Simulation summary

Compound; Symmetry; Functional; Wavenumber of the most intense infrared band [cm⁻¹]; IIR of the strongest band [km/mol]; IR intensity summed over all modes [km/mol]; Highest polar LO phonon frequency [cm⁻¹]; lab value
Cs2Ba3Cu2Sb2S10; C2/m; r²SCAN+rVV10 and r²SCAN; 316; 654; 3798; 421; -
BaLa4Si3O13; P63, hexagonal; DFT (r2SCAN); 903; 4532; 16722; 982; -
BaZn(CO3)F2; P63/m, hexagonal; DFT (r2SCAN); 1457; 2819; 4171; 1541; -
Sr2RhRuO8; P1, triclinic; r²SCAN and HSE06; 556; 1823; 11084; 819; -
Gd3CdAlS7; P63, hexagonal; r²SCAN and HSE06; 202; 997; 5951; 479; -
Sr2MnTiO5; Ima2, orthorhombic; r²SCAN+U and HSE06; 360; 2782; 10762; 674; -
beta-Zr2N2S; -; DFT (r2SCAN); 500; 5389; 8330; 694; -
NiSeO4·H2O; C2/c; r²SCAN+U and HSE06; 3217; 3031; 7318; 3300; -
G-lanthanum disilicate; -; DFT (r2SCAN); 918; 1147; 8721; 1123; -
Tl2Ti4O9; C2/m, monoclinic; DFT (r2SCAN); 425; 4875; 22009; 922; -
cubic samarium oxide; -; DFT (r2SCAN); 263; 1772; 4172; 582; -
antiperovskite Mg3AsN; Pm-3m, cubic; DFT (r2SCAN); 559; 2522; 5056; 629; -
Na2Tm2B2TeO10; P21/c; DFT (r2SCAN); 1381; 2876; 12445; 1469; -
paratellurite (tellurium dioxide); -; DFT (r2SCAN); 584; 939; 3579; 800; -
lacunar spinel AlMo4S8; F-43m, cubic; r²SCAN and HSE06; 437; 977; 1527; 469; -
InV2O6; P-1, triclinic; r²SCAN+U and HSE06; 576; 3175; 13038; 940; -
CdI2-type vanadium diiodide; -; r²SCAN+U+rVV10 and HSE06; 192; 157; 177; 222; -
BaAg2GeS4; I222, orthorhombic; DFT (r2SCAN); 382; 355; 1993; 404; -
cesium hexachloroselenate; Fm-3m, cubic; r²SCAN+rVV10 and r²SCAN; 258; 1485; 1636; 309; -
SiC; P63mc; DFT (r2SCAN); 800; 1688; 2587; 978; SiC (3C, F-43m): zone-centre LO phonon = 972.7 cm⁻¹ (Raman scattering)
monosodium phosphoramidate; P63, hexagonal; DFT (r2SCAN); 3049; 3851; 7731; 3127; -
Mg3NF3; Pm-3m; DFT (r2SCAN); 318; 1929; 2991; 706; -
MgInGaF6; P312, trigonal; DFT (r2SCAN); 423; 1009; 2348; 559; -
CuNbO3; C2/m, monoclinic; DFT (r2SCAN); 762; 1462; 7196; 925; -